r2SCAN+rVV10 run on α-cristobalite SiO₂(101) surface with 4.9 single silanol groups per nm², loss peak (mostly the O-H stretch of weakly hydrogen-bonded OH bonded to Si; the higher in wavenumber of 2 such) in the infrared difference spectrum (after less before, reacting groups only, field normal to the surface, 20 cm-1 line width) of the step Ru(chd)(CO)3 → Ru(chd)(CO)2* + CO (chd = 1,3-cyclohexadiene), cell area 1.6 nm² (remark: not checked against measurements; the product may have lower forms) finished: decrease in IR intensity per cell (single-line equivalent, matched by peak height) = 4.2 km/mol
r2SCAN+rVV10 run on PH₃ on the Cu(100) surface with a c(2×2) layer of Cl adatoms at fourfold hollow sites, 0.5 ML, molecularly adsorbed at 0.99 per nm² finished: deformation energy of the surface = 0.00 eV, distortion energy of the adsorbate, E_dist,ads = 0.00 eV, adsorbate-surface interaction energy E_int at the adsorbed geometry = -0.17 eV, nonlocal dispersion component of E_ads = -0.12 eV, adsorption-induced change in zero-point energy = 0.02 eV, top harmonic vibrational wavenumber of the adsorbate = 2402 cm-1
GGA-PBEsol run on clean Ir(111) surface, band of the Ir-C stretch of CH2 bonded to C and Ir (mixed with the skeletal bend at CH2 bonded to two C; one mode per cell) at the reacting site after the step Ru(EtCp)2 → C14H17Ru* + H* (Ru(EtCp)2 dissociates at a C-H bond of an ethyl's CH3), cell area 1.0 nm² (remark: not checked against measurements; the product may have lower forms) finished: IR band intensity per simulation cell (electric field along the surface normal) = 0.0 km/mol
LAK ΔSCF on r2SCAN geometries run on TaN(001)/amorphous Al₂O₃/TaN(001) with an excess of 4.8 O atoms nm⁻², Al atom (bonded to 5 O at 1.93 to 2.13 Å and 1 C at 1.94 Å; bonded to the added C; 4.0 Å into the amorphous Al2O3 from the electrode's outer plane) at C on O's site (2.1 Å into the amorphous Al2O3 from the electrode's outer plane) in a stack (remark: atoms' shifts narrowly missed their lab check; one small model of the interface; the stack has a lower, rebuilt form; the oxide's binding energies are probably too high) finished: Fermi-level-referenced Al 2p binding energy (calibrated with one measured line) = 74.62 eV
HSE06 hybrid DFT run on interstitial carbon near the 4H-SiC(0001)/Al₂O₃ interface, 1.0 Å into the amorphous Al2O3 from interface 1, the Si face, (0001), of 4H-SiC against Al2O3, bonded to 1 O + 1 Si at charge +2, bonded to 1 Al + 1 H + 1 O + 1 Si at charge -2, Fermi level at the VBM of 4H-SiC, against graphite (remark: one site in one model; includes a wider rearrangement of the stack; the defect moves or rebonds away from this site; not checked against measurements) finished: E^f (q = -1) = 6.28 eV
HSE06 on r2SCAN+rVV10 geometries run on Ge,Sn-codoped polar orthorhombic ZrO₂ (Pca2₁) with 3.12% Ge and 3.12% Sn on the cation sites, σ = 0, one Zr₃₀GeSnO₆₄ SQS supercell, coherent polarization reversal with polar/spacer layer exchange (remark: the band's highest image may be no saddle) finished: theoretical band-gap energy (at the transition state) = 5.55 eV
PBEsol on HSE06 geometries run on rutile germanium dioxide, Rh dopant on a Ge site (RhGe), charge 0, spin 1/2, about D2h symmetry, nucleus: Rh with 6 O at 1.93 to 1.95 Å, part of the defect and with the most spin (remark: transition-metal guests' couplings missed their lab check; the orbital term is left out, and may be large) finished: ¹⁰³Rh isotropic hyperfine coupling constant A_iso = 24.3 MHz, anisotropic ¹⁰³Rh hyperfine constant b (A∥ = a + 2b) = 20.2 MHz
r2SCAN-D4//ωB97X-D3(BJ) run on vapor-phase ligand metathesis of Zr(CH₃)F₃ with Al(CH₃)₃ giving Zr(CH₃)₂F₂ and Al(CH₃)₂F (remark: not checked against measurements) finished: ΔH_rxn at 298 K = 27.9 kJ/mol
r2SCAN meta-GGA run on HZO (HfZrO₄) (Pc), complex of a Ta dopant on a Hf site and a Mg dopant on a Hf site (TaHf–MgHf), alloy with ordered site occupancies, energetically preferred defect structure taken separately for each charge (remark: the supercell may bias an open shell's anisotropy; not checked against measurements) finished: minimum eigenvalue of the elastic dipole tensor P(q = -2), electron chemical potential at the VBM (positive for a defect that expands the host) = -3.2 eV, intermediate principal double-force moment of the defect (elastic dipole, positive = expansive), charge -2, Fermi level at the top of the valence band = 2.7 eV, P_max(q = -2, EF = E_VBM), largest eigenvalue of the elastic dipole tensor (positive = expansion) = 4.8 eV
optB88-vdW//rev-vdW-DF2 run on the reaction N2H4* → NH2NH* + H* on Ru(0001) precovered with 1.3 dmpd per nm², 1.59 nm² cell, dmpd: 2,4-dimethylpentadienyl (remark: the same calculation in rev-vdW-DF2 missed its lab check on clean surfaces' barriers) finished: intrinsic activation energy of the surface step, from the adsorbed reactant = 0.84 eV, activation energy of the reverse reaction from the separately adsorbed products = 1.49 eV
ωB97M-V/SMD//B3LYP-D4 run on first intermediate in the aqueous cleavage of the Si-Si bond of SiF3-Si(SiH3)2GeH3 (a cluster model of SiGe) by HF2⁻, 3 further explicit waters, etchant at 1 mol/L, associative path; at this point: adduct finished: Wiberg bond index of the Si–Si bond to the leaving group = 0.86, central Si atomic charge (IAO) = 1.73 e, leaving Si atom charge (IAO) = -0.24 e
r2SCAN + T-matrix run on ZB indium phosphide, interstitial As (Asᵢ), charge-neutral, 1 unpaired spin (remark: not checked against measurements; leaves out scattering by the defect's spin or reorientation; its structure depends on the supercell's size) finished: lowest-lying phonon scattering resonance frequency, phase-shift derived, sharp or broad = 1.2 THz
HSE06 hybrid DFT run on V_O–2H complex near the interface of SiO₂ on the polar GaN faces, 1.4 Å into amorphous SiO₂ from interface 2 (N face, (0001̄), of GaN) (remark: one site in one model; the passivant doesn't stay bonded at the defect; the defect moves or rebonds away from this site) finished: total spin magnetic moment (q = +3) = 1 μB, largest local magnetic moment by Hirshfeld analysis, on Ga, charge state +3 = 0.57 μB
HSE06 ΔSCF on r2SCAN+rVV10 geometries run on La₂O₃(0001) (hexagonal, hydroxylated, 10.0 OH/nm²), surface O atom (bonded to H and La, and to Al of the adsorbate; 0.2 Å above the adsorbate-free surface's top heavy atom) beside the adsorbed product of the step O-H* + O-AlMe2* → (O)2AlMe* + CH4 (earlier: AlMe3 monomer binds at O-H and loses Me as CH4), adsorption density 0.83 nm⁻² (remark: its lab check passed, but had no case like this; one of several forms of this termination; the surface is metastable, as it has a lower form; the substrate's O line converged slowly; the product may have lower forms; a little less sure, as it converged slowly) finished: XPS chemical shift of O 1s from the substrate component = 3.33 eV
r2SCAN with HSE06 band edges run on InAl3As4 (P-43m), Pd on Al's site, an ordered alloy, in the growth that favours it most, with chemical potentials relative to the elements of -0.75 eV for Pd and -1.11 eV for Al (remark: not checked against measurements) finished: formation energy in the +2 charge state with the Fermi level at the valence band maximum = 1.70 eV, formation energy in the +1 charge state with the Fermi level at the valence band maximum = 1.65 eV, formation energy in the 0 charge state with the Fermi level at the valence band maximum = 2.17 eV, formation energy in the -1 charge state with the Fermi level at the valence band maximum = 3.09 eV, formation energy in the -2 charge state with the Fermi level at the valence band maximum = 4.69 eV, formation energy in the -3 charge state with the Fermi level at the valence band maximum = 6.87 eV
optB88-vdW//rev-vdW-DF2 run on the reaction Ti(N(CH3)2)2Cl2* + H* → Ti(N(CH3)2)2Cl* + HCl* on Si-terminated C49-TiSi2(021) (axes a < c < b) (remark: this method puts whole depositions too far uphill) finished: reaction energy relative to isolated adsorbed species, without coadsorbate interactions = 1.26 eV
DD-RSH-CAM run on BiSbTe₃ (P2/m), F dopant on a Te site (FTe), ordered alloy, 1e site, first shell of 2 Sb and 4 Bi atoms, mean neighbour distance 3.23 Å finished: shortest F–Bi bond length, q = +1 = 2.41 Å, fluorine displacement from the lattice site in the +1 charge state = 1.13 Å, shortest F–Sb bond length, q = -1 = 2.48 Å, fluorine displacement from the lattice site in the -1 charge state = 1.36 Å
HSE06 hybrid DFT run on C-type scandium oxide, interstitial Co (Coᵢ), in the lowest-lying minimum on its diffusion path (remark: not checked against measurements) finished: ΔV_rel (q = +1, EF = EV) = 6.1 Å³, Ω_rel for q = +1 with EF at the conduction-band minimum = 7.4 Å³
ωB97X-D3(BJ) run on transition state for conversion of BBr₃ and (CH₃)₃CNH₂ into BBr₂NHC(CH₃)₃ and HBr by homogeneous vapor-phase protonolysis, via the spin-singlet route finished: magnitude of the imaginary vibrational frequency = 256 cm-1, Hirshfeld group charge Q of the atoms originating from the first reactant = -0.34 e
r2SCAN+rVV10 run on clean monoclinic ZrO₂(001) surface, etch step *OH + *OH → *O + H2O(g) (H2O forming from OH and a neighbouring OH; once the site has reacted with 2 HCl), 1.07 nm² surface cell (remark: the surface is metastable, as it has a lower form; charges from the smooth valence density) finished: net Bader charge on the H atom involved in the reaction at the transition state = 0.66 e
r2SCAN+rVV10 run on acetylacetone (enol) adsorbed on 4H-SiC(000-1), with one H on each top C atom, coverage 1.02 per nm², intact (remark: not checked against measurements) finished: adsorption energy, negative when adsorption is favourable = -0.49 eV
r2SCAN+rVV10//rev-vdW-DF2 run on reaction Mo(N(CH3)2)* + H* → Mo* + HN(CH3)2* on Mo/Si-terminated tetragonal MoSi2(110) (remark: this method puts whole depositions too far uphill) finished: reaction energy relative to isolated adsorbed species, without coadsorbate interactions = 0.32 eV
r2SCAN meta-GGA run on AlAs (F-43m) with Cd replacing 3.12% of the Al atoms (6.8×10²⁰ cm⁻³), regularly spaced neutral dopants, constrained to the pristine r2SCAN cell, no SO coupling (remark: not checked against measurements) finished: Fermi energy measured down from the top of the valence band in the dopant-free host with as many holes and a uniform neutralizing background = 0.143 eV
r2SCAN meta-GGA run on non-crystalline In-Zn oxide of metal composition In:Zn = 1:5, Zn atom (with a share of the trapped electrons; neighbours O at 1.98, 2.06 and 2.09 Å; nearest metal Zn at 2.60 Å; 1.67 Å from the defect) at an O vacancy (charge 0; the missing O was bonded to 1 In and 3 Zn; nearest metals Zn at 1.7 Å, Zn at 1.7 Å, Zn at 1.7 Å, In at 2.5 Å and In at 3.4 Å) (remark: such values missed their lab check; a learned potential made the glass) finished: ⁶⁷Zn NMR quadrupolar coupling parameter C_Q = 14.6 MHz, electric-field-gradient (EFG) asymmetry η = 0.67
RPBE//rev-vdW-DF2 run on NH adsorbed on Al-terminated D023-ZrAl₃(110) (remark: the same calculation in rev-vdW-DF2 missed its lab check) finished: E_f (vs. NH₃(g), H₂(g)) = -0.60 eV
r2SCAN with semicore states run on amorphous InGaZnO_x (In/Ga/Zn molar ratio 2/1/3), In atom (bonded to 6 O at 2.13 to 2.25 Å), undefected host, quenched structure no. 3 (remark: such values missed their lab check, which had only other elements; a learned potential made the glass) finished: QCC C_Q for In-115 = 168 MHz
optB86b-vdW on r2SCAN geometries run on scandium trialuminide (Al₃Sc) (Pm3̄m), Ca dopant on an Al site (CaAl), rich limits from the elemental reference phases or the onset of spontaneous vacancy formation, neglecting secondary compound phases (remark: not checked against measurements) finished: solution energy of Ca under Al-rich conditions, relative to bulk Ca = 1.82 eV, solution energy of Ca under Sc-rich conditions, relative to bulk Ca = 1.18 eV
r2SCAN+rVV10 run on initially unpassivated cubic TaN(100) with hydrogen adsorbed to an areal density of 20.8 atoms/nm², 0.77 nm² surface cell (remark: a rebuilt layer, which a real surface needn't reach; from a provisional projection; r2SCAN+rVV10's magnetism here may be an artefact; the slab may be too thin; the starting surface has a lower form) finished: mean H-Ta ICOHP for added H bonded to 2 Ta = -2.44 eV, ⟨ICOBI⟩(H–Ta), added H, CN_Ta = 2 = 0.39
r2SCAN+rVV10 run on Ge(111) with every top Ge atom bearing a single F, etch step (*Ge)3GeF + HCl(g) → (*Ge)2GeClF + *GeH (HCl breaking the Ge-Ge back bond), 1.25 nm² surface cell finished: Ge-Cl distance of the newly formed bond in the product = 2.13 Å, Ge-H distance of the newly formed bond in the product = 1.54 Å
r2SCAN meta-GGA run on layered hexagonal (held flat) AlN with Ca on 16.7% of the cation sites and Si on 16.7% of the cation sites, clamped to the wurtzite phase's (0001) plane at 0% biaxial strain, one quasi-random Al32Ca8Si8N48 cell (remark: not checked against measurements) finished: unit-cell parameter a = 3.185 Å, cell parameter c = 4.774 Å
harmonic transition-state theory on rev-vdW-DF2 run on the reaction SiH2Br2* → SiHBr2* + H* on Si-terminated Mo5Si3(110) (remark: this method missed its lab check on barriers; it probably has a faster way to split; no saddle was found on the path) finished: log10 k_fwd (s⁻¹) at 200 °C = 12.9, log10 k_fwd (s⁻¹) at 300 °C = 13.0, log10 k_fwd (s⁻¹) at 400 °C = 13.1, log10 of the site-normalized backward rate constant in s⁻¹ at unit coverages, 300 °C = 6.4, log₁₀ of the surface reaction probability per collision from the gas phase at 300 °C = 0.0
HSE06 ΔSCF on r2SCAN+rVV10 geometries run on (111) face of silicon whose topmost atoms each carry a single hydrogen atom, C atom (in C3H7O; bonded to 3 H and C; one of 2 alike) of reacted acetone (turned into C3H7O (with H from the slab, on Si)), adsorption density 0.87 nm⁻² (remark: other products may be lower) finished: EB(C 1s) (adsorbate-free surface E_vac = 0, calibrated to one experimental line) = 289.46 eV